First-principles data

Calculations on Nb2AsP (Cm) with r2SCAN+rVV10 (remark: doubtful: it includes the strain energy of another functional's geometry) yield an energy relative to the Cc order of 4.774 meV/atom.
Calculations on magnesium zinc oxide (MgZn3O4) (Cm) with PET-OMat-S+D3(BJ) (machine-learned potential) yield an energy relative to the Cc order of -0.292 meV/atom.
With DFT-LDA, we obtain for copper germanium selenide (Cm) (remark: doubtful: it includes the strain energy of another functional's geometry) an energy relative to the Cc order of 51.82 meV/atom.